Computed values

crystal & space group & case & method & remark & result \\
\hline
Cs$_{3}$RbSe$_{2}$ & P-4m2 & - & GGA-PBEsol & - & hole mass (harmonic mean over directions) 1.842 m_e; shear modulus (Hill average) 5.60 GPa; Young's modulus (Hill average) 14.84 GPa; elastic constant C11 21.25 GPa; elastic constant C12 11.84 GPa \\
Ge5Si2 & R3m & at 4.5 GPa & r²SCAN & - & hole mass (harmonic mean over directions) 0.128 m_e \\
La$_{4}$SnPbO$_{10}$ & P2/m & uniaxial strain ε = +4.5% along [010] & GGA-PBEsol & - & hole mass (harmonic mean over directions) 1.851 m_e; energy relative to the unstrained cell 17.76 meV/atom; uniaxial stress, positive in tension 9.192 GPa \\
Pb$_{2}$Ti$_{4}$O$_{9}$F$_{2}$ & C2/m & (010)-plane biaxial strain: +2% & r²SCAN & doubtful & hole mass (harmonic mean over directions) 3.285 m_e \\
post-perovskite Al$_{2}$O$_{3}$ & - & - & r²SCAN & - & hole mass (harmonic mean over directions) 1.040 m_e \\
β-O & - & (0001)-plane biaxial strain: -1% & HSE06+D3 & doubtful & hole mass (harmonic mean over directions) 4.782 m_e \\
Mg2AlVO6 & R3 & - & WC & - & hole mass (harmonic mean over directions) 1.361 m_e \\
Cu$_{2}$SiSe$_{3}$ & Cc & (010)-plane biaxial strain: +2.25% & GGA-PBEsol & doubtful: the gap is so narrow that the bands may be inverted & hole mass (harmonic mean over directions) 0.386 m_e \\
bcc Ar & Im-3m & - & LDA (VWN) & doubtful & hole mass (harmonic mean over directions) 3.430 m_e \\
K$_{2}$PdCu$_{2}$Cl$_{8}$ & C2/m & - & r²SCAN & doubtful & hole mass (harmonic mean over directions) 1.798 m_e \\
C$_{6}$H$_{9}$N$_{3}$Te$_{2}$ & P2$_{1}$ & - & TASK & doubtful & hole mass (harmonic mean over directions) 5.296 m_e \\
Zr$_{3}$Pt$_{2}$NiSi$_{3}$ & Imm2 & lattice parameters set to Ti$_{3}$Pt$_{2}$NiSi$_{3}$ values & r²SCAN & - & hole mass (harmonic mean over directions) 1.131 m_e \\
Zn$_{2}$Ge$_{3}$O$_{8}$ & C2/m & - & r²SCAN & doubtful & hole mass (harmonic mean over directions) 1.602 m_e \\
SnS$_{2}$ & Fd-3m & - & GLLB-SC & - & hole mass (harmonic mean over directions) 0.938 m_e \\
C$_{2}$HCl$_{5}$ & P2$_{1}$/c & - & r2SCAN+D3(BJ) & doubtful & hole mass (harmonic mean over directions) 2.496 m_e \\
CaSc$_{2}$HfO$_{6}$ & P4/mmm & - & r²SCAN & doubtful & hole mass (harmonic mean over directions) 1.040 m_e \\